Computed values

| Compound | Symmetry | System | Method | Result |
|---|---|---|---|---|
| Al₃NP₂ | P3m1 | - | PET-MAD-S 1.6 (machine-learned potential) | elastic tensor component C44 52.96 GPa; Voigt-Reuss-Hill Poisson ratio ν_VRH 0.264; calculated Vickers hardness (empirical relation) 8.248 GPa; longitudinal sound velocity vl (polycrystalline) 8.136 km s⁻¹; transverse acoustic velocity vT in polycrystalline form 4.609 km s⁻¹; ΘD (elastic) 594.7 K |
| ScYN2 | P4/mmm | on the lattice of ScInN2 | PBEsol | elastic tensor component C44 145.1 GPa |